Simulation summary

Ba₄Mg₂RhCu in P-6m2, gold-for-copper substitution, 1 in 4
functional: r2SCAN meta-GGA
a-axis length: 4.667 Å
c-axis lattice parameter: 17.55 Å
avg. dopant–NN distance (3 neighbors): 2.743 Å
change in average atomic volume: 0.268 %

AlB2-type GdB₂
functional: TASK
near-Fermi-level density of states (DOS, window half-width ≈ 0.2 eV): 0.327 states/eV per atom
mean Fermi velocity ⟨v_F⟩: 5.481 10⁵ m/s
spin polarization P close to the Fermi level: -37.97 %
highest spin magnetic moment among all atomic sites: 6.953 Bohr magnetons

Sr3Ni4Sb4 in I-42m, La substituting for Sr, 1 in 9
functional: r2SCAN meta-GGA
energy of substitution: -0.3 eV

Hf₃Zr₂N₄(110) slab in C2/m, 12.1 Å film
functional: r2SCAN meta-GGA
near-Fermi-level density of states (DOS, window half-width ≈ 0.2 eV): 0.471 states/eV per atom

BiSb₂GaTe₆ in Cm, 2D sheet, 3 layers
functional: r2SCAN+D3(BJ)-ATM
computed energy band gap: 0.5 eV

Cs₂MgCl₄ in I4/mmm
functional: HSE06 hybrid DFT
computed energy band gap: 6.2 eV

D022 TaPd3 in I4/mmm, Ag substituting for Ta, 1 in 9
functional: r2SCAN meta-GGA
a-axis length: 3.912 Å
c-axis lattice parameter: 7.960 Å
avg. dopant–NN distance (12 neighbors): 2.830 Å
change in average atomic volume: 0.321 %

GaAl₃B₂P₆ in C2, selenium-for-phosphorus substitution (next to 2 Al and 2 B), 1 in 18
functional: r2SCAN+rVV10
remark: doubtful
energy of substitution: 0.6 eV

NaLiZnSe₂(110) slab in C2/m, 7.6 Å film
functional: r2SCAN+D3(BJ)-ATM
ionization energy: 5.5 eV

CaRuBN in P4/nmm, phosphorus-for-nitrogen substitution, 1 in 8
functional: DFT-LDA
remark: doubtful: it includes the strain energy of another functional's geometry
energy of substitution: 0.4 eV

Hf5Ga in Cmmm, (010) surface, 6.5 Å film
functional: HSE06 hybrid DFT
near-Fermi-level density of states (DOS, window half-width ≈ 0.2 eV): 1.388 states/eV per atom

CaSb₂F₁₂ in P-1
functional: r2SCAN+D3(BJ)
ΔH_f: -2.9 eV per atom

Ag5SbS4 in Cmc21, Mg substituting for Sb, 1 in 4
functional: PET-OMAD-S (machine-learned potential)
energy of substitution: -1.1 eV

YTaIr₂Sb₂(010) slab in Pmn2₁, 9.0 Å film
functional: DFT-LDA
ionization energy: 3.3 eV

Tl₂ZnF₄ in I4/mmm
functional: GGA-PBEsol
computed E_g^dir: 3.502 eV

Ga₂S₃ in Cmc2₁, 2D sheet, 2 layers
functional: r2SCAN+D3(BJ)
computed E_g^dir: 2.330 eV
experimental value: bulk Ga2S3 (Cc): band gap 3.2 eV

Mg5RhCu4 in P4/mmm, Ag substituting for Mg (site 2 of 3), 1 in 20
functional: r2SCAN meta-GGA
near-Fermi-level density of states (DOS, window half-width ≈ 0.4 eV): 0.291 states/eV per atom

YRu₂CP(100) slab in Cmcm, 3.7 Å film
functional: HSE03
workfunction: 4.2 eV

ZrRh₈Sb₂(001) slab in Immm, 18.2 Å film
functional: SG4
workfunction: 4.7 eV

Cs₂In₂As₂O(010) slab in C2/m, 10.8 Å film
functional: HSEsol
ionization energy: 4.2 eV

TiTa₃V₈ in P3m1, neutral vanadium vacancy (site 2 of 4), 36-atom cell, from the pure elements
functional: DFT-LDA
remark: doubtful: it includes the strain energy of another functional's geometry
E_f: 2.6 eV

KTaO₃ in Cmmm, neutral tantalum vacancy, 40-atom cell, from the pure elements
functional: r2SCAN meta-GGA
E_f: 14.8 eV

Hf₄SbAs₂P in P-6m2, tin-for-antimony substitution, 1 in 4
functional: HSE06 hybrid DFT
near-Fermi-level density of states (DOS, window half-width ≈ 0.4 eV): 0.242 states/eV per atom

HgPH₃ in P2₁/m, 2D sheet, 1 layer
functional: r2SCAN+rVV10
computed energy band gap: 2.8 eV

C54 TiSi2 in Fddd
functional: DFT-LDA
near-Fermi-level density of states (DOS, window half-width ≈ 0.4 eV): 0.376 states/eV per atom

AgCuCdSnSe4 in C2
functional: GGA-PBEsol
volume: 26 A^3/atom

K₂PuCl₆ in C2/m
functional: r2SCAN meta-GGA
remark: doubtful: it includes the strain energy of another functional's geometry
ΔH_f: -2.2 eV per atom

VWO5 in P4/n
functional: r2SCAN meta-GGA
effective mass of electrons: 1.16 m0

Co₂NiCu₃Al₆ in Cm
functional: GGA-PBEsol
remark: doubtful
highest spin magnetic moment among all atomic sites: 0.158 Bohr magnetons

ScNbSi(100) slab in I4/mmm, 5.7 Å film
functional: GGA-PBEsol
γ_surf: 2.1 J/m²

YTiGe in I4/mmm, (100) surface, 8.0 Å film
functional: HSE06 hybrid DFT
near-Fermi-level density of states (DOS, window half-width ≈ 0.2 eV): 0.331 states/eV per atom
spin polarization P close to the Fermi level: 57.60 %
highest spin magnetic moment among all atomic sites: 1.618 Bohr magnetons

ScAlGe(100) slab in Cmcm, 3.9 Å film
functional: r2SCAN meta-GGA
near-Fermi-level density of states (DOS, window half-width ≈ 0.2 eV): 0.575 states/eV per atom